Simulation summary

crystal & symmetry & theory & result \\
\hline
LiNi(CO3)(SO4) & P21 & r2SCAN+U & distance to the convex hull 106 meV atom⁻¹; D$_{calc}$ 2.78 g/cm³ \\
PS$_{2}$Se$_{2}$Y & P$\bar{1}$ & r2SCAN & bandgap (r2SCAN, SOC not included) 1.65 eV \\